First-principles data

Ni at the Σ13 (510)[001] symmetric tilt grain boundary in fcc Cu, 1.02 solute atoms per nm² by GGA-PBEsol (remark: the same calculation in r2SCAN missed its lab check; the solute's site lies off the boundary plane) => minimum segregation energy over all sites, relative to the most stable bulk Cu site (negative if bound) 0.01 eV
Au diffusion along the coincidence interface of Cu(111) with Si-terminated 3C-SiC(111), matched at 13:9 surface cells, rotated by 13.9°, SiC strained by -1.4% and -1.4% by r²SCAN (remark: this method missed its lab check; an idealized interface) => segregation energy referenced to the solute's lowest-energy site in bulk Cu (negative values favor segregation) -0.40 eV